Task: estimate the LDA result for Cu2IrMn in I4/mmm.
Answer: DOS near EF (about ±0.2 eV) 0.869 states/eV per atom, mean Fermi speed 2.913 10⁵ m/s, spin polarisation near the Fermi level 34.36 % and highest spin magnetic moment among all atomic sites 3.199 μ_B

Q: What does PBEsol give for HfGaAl in P-6m2?
A: The DOS near EF (about ±0.2 eV) is 0.425 states/eV per atom, the mean Fermi speed is 6.191 10⁵ m/s, the direction-averaged ωp is 5.209 eV, the bare in-plane plasma frequency ωp,ab is 4.316 eV, the free-carrier plasma energy in the c direction is 6.643 eV and the direction-averaged ρλ is 12.18 10⁻¹⁶ Ω m².

Task: estimate the PBEsol+SOC result for NiSbV in F-43m (at 2.5 GPa).
Answer: DOS near EF (about ±0.2 eV) 1.016 states/eV per atom, highest spin magnetic moment among all atomic sites 1.738 μ_B and magnitude of the largest atomic orbital magnetic moment 0.028 μ_B

Task: estimate the r2SCAN result for N4Ti2WZr in Pmm2.
Answer: DOS near EF (about ±0.2 eV) 0.463 states/eV per atom

Task: estimate the PBEsol result for MoRuHg in I4mm.
Answer: DOS near EF (about ±0.2 eV) 0.765 states/eV per atom, mean Fermi speed 4.135 10⁵ m/s, isotropic shear modulus μ (Hill approximation) 79.49 GPa, Hill-averaged Young's modulus 206.9 GPa, elastic stiffness coefficient c11 308.8 GPa and elastic stiffness coefficient c12 92.69 GPa

Task: estimate the LDA result for Ru6SiZn in P4/mmm.
Answer: DOS near EF (about ±0.2 eV) 1.052 states/eV per atom

Q: What does optB86b-vdW give for Hf2Pb in Cmcm?
A: The DOS near EF (about ±0.2 eV) is 0.836 states/eV per atom.

Q: What does AM05 give for La3OY in Pm-3m (at 1 GPa)?
A: The DOS near EF (about ±0.2 eV) is 0.825 states/eV per atom.

Task: estimate the AM05 result for CuSn in P6/mmm.
Answer: DOS near EF (about ±0.2 eV) 0.392 states/eV per atom

Q: What does r2SCAN+D3(BJ)-ATM give for HfInPd in Cmcm?
A: The DOS near EF (about ±0.2 eV) is 0.537 states/eV per atom.

Task: estimate the LDA result for Al5Cu in P2/m (on the lattice of AgAl5).
Answer: DOS near EF (about ±0.2 eV) 0.390 states/eV per atom

Q: What does LDA give for Al3Fe2Mn in P4/mmm?
A: The DOS near EF (about ±0.2 eV) is 1.047 states/eV per atom, the spin polarisation near the Fermi level is -45.33 % and the highest spin magnetic moment among all atomic sites is 1.988 μ_B.